Crystal	System	Method	Remark	Work function change upon coating [eV]
bare Cu(111)	ordered monolayer of the alkyne C14H26 (R-C≡CH → RCC* + ½ H2, R = dodecyl), 3.64 molecules per nm², 1 per cell	rev-vdW-DF2	this kind of calculation missed its lab check; such changes were mostly too negative	-1.73